Simulation summary

At the r²SCAN level, tetragonal Ag5Zr3 (space group P4/mmm, No. 123) shows a Drude plasma frequency of 3.55 eV, a square root of the mean-square Fermi velocity of 4.40 ×10⁵ m/s, a figure of merit ρ0λ of 19.1 ×10⁻¹⁶ Ω m², an ωp,min of 3.34 eV, a Drude plasma energy (maximum over directions) of 3.65 eV and a ρλ along the most favorable axis of 17.1 ×10⁻¹⁶ Ω m².
At the r²SCAN level, hexagonal Ga3PdNb2 (space group P6_3/mmc, No. 194) shows a Drude plasma frequency of 2.92 eV, a square root of the mean-square Fermi velocity of 4.26 ×10⁵ m/s, a figure of merit ρ0λ of 26.0 ×10⁻¹⁶ Ω m², an ωp,min of 2.46 eV, a Drude plasma energy (maximum over directions) of 3.68 eV and a ρλ along the most favorable axis of 17.1 ×10⁻¹⁶ Ω m².
At the r²SCAN level, tetragonal AuPt3Sc2Si4 (space group P-4m2, No. 115) shows a Drude plasma frequency of 5.03 eV, a square root of the mean-square Fermi velocity of 6.71 ×10⁵ m/s, a figure of merit ρ0λ of 13.4 ×10⁻¹⁶ Ω m², an ωp,min of 4.09 eV, a Drude plasma energy (maximum over directions) of 5.44 eV and a ρλ along the most favorable axis of 11.5 ×10⁻¹⁶ Ω m².
At the r2SCAN+rVV10 level, monoclinic PaScLi2Te4 (space group P2/m, No. 10) shows a Drude plasma frequency of 1.10 eV, a square root of the mean-square Fermi velocity of 1.99 ×10⁵ m/s, a figure of merit ρ0λ of 84.8 ×10⁻¹⁶ Ω m², an ωp,min of 0.28 eV, a Drude plasma energy (maximum over directions) of 1.52 eV and a ρλ along the most favorable axis of 46.2 ×10⁻¹⁶ Ω m².